DFT results

| compound | space group | functional | result |
|---|---|---|---|
| tetragonal MnFeRu4Ga2 | P4/mmm | r2SCAN | resistivity times mean free path along worst axis 21.8 ×10⁻¹⁶ Ω m² |
| rhombohedral LaNi2Ge | R-3m | r2SCAN | resistivity times mean free path along worst axis 28.8 ×10⁻¹⁶ Ω m² |
| tetragonal NiRhAs | P4/nmm | r2SCAN | resistivity times mean free path along worst axis 38.0 ×10⁻¹⁶ Ω m² |
| orthorhombic La2AuGa3 | Pmm2 | r2SCAN | resistivity times mean free path along worst axis 27.2 ×10⁻¹⁶ Ω m² |
| orthorhombic Sr3Ag4In4 | Immm | r2SCAN | resistivity times mean free path along worst axis 29.4 ×10⁻¹⁶ Ω m² |
| tetragonal Pd2Pt5Al | I4/mmm | r2SCAN | resistivity times mean free path along worst axis 26.1 ×10⁻¹⁶ Ω m² |
| tetragonal Pd4Cu3In | I4/mmm | r2SCAN | resistivity times mean free path along worst axis 15.2 ×10⁻¹⁶ Ω m² |
| tetragonal Ba2Au3Zn4Bi | P-4m2 | r2SCAN | resistivity times mean free path along worst axis 96.5 ×10⁻¹⁶ Ω m² |
| monoclinic Li2CePaSe4 | P2/m | r2SCAN | resistivity times mean free path along worst axis 185 ×10⁻¹⁶ Ω m²; spin polarisation of current 91 % |
| Mg7IrPt2 | P3m1 | r2SCAN | resistivity times mean free path along worst axis 24.5 ×10⁻¹⁶ Ω m² |
| hexagonal MnGa2Al6 | P-62m | r2SCAN | resistivity times mean free path along worst axis 15.2 ×10⁻¹⁶ Ω m²; spin polarisation of current 36 % |
| orthorhombic Ca6P3O | Cmc2_1 | r2SCAN+rVV10 | resistivity times mean free path along worst axis 112 ×10⁻¹⁶ Ω m²; spin polarisation of current 57 % |
| tetragonal Ba2ZnGa4Al3 | P-4m2 | r2SCAN | resistivity times mean free path along worst axis 36.8 ×10⁻¹⁶ Ω m² |
| orthorhombic Ca8In2Al | Immm | r2SCAN | resistivity times mean free path along worst axis 89.8 ×10⁻¹⁶ Ω m²; spin polarisation of current 20 % |
| orthorhombic TiNbB3 | Cmcm | r2SCAN | resistivity times mean free path along worst axis 25.0 ×10⁻¹⁶ Ω m² |
| orthorhombic Ba2YMgTe5 | Cmc2_1 | r2SCAN+rVV10 | resistivity times mean free path along worst axis 76.6 ×10⁻¹⁶ Ω m² |